amorphous HfO2 with 6.7 OH per nm², tetrakis(dimethylamido)molybdenum adsorbed, 1.19 nm² cell by transition-state theory on optB88-vdW//r2SCAN+rVV10 (remark: not checked against measurements; a structure isn't fully relaxed; one patch of a glass that a learned potential made) => Arrhenius activation energy of molecular desorption at 250 °C 1.24 eV, log10 of the rate coefficient for molecular desorption in s⁻¹ at 150 °C 8.5, log10 of the rate coefficient for molecular desorption in s⁻¹ at 250 °C 11.4